formula  symmetry  case  functional  r2SCAN+G0W0 band gap [eV]  smallest same-spin direct gap from G0W0 on top of r²SCAN [eV]  CBM spin splitting (G0W0, r²SCAN starting point) [eV]  spin splitting ΔE_VBM (G₀W₀/r²SCAN) [eV]
PbMn2O6  P-31m  start: r²SCAN  G₀W₀@r2SCAN  1.65  1.89  0.00  0.00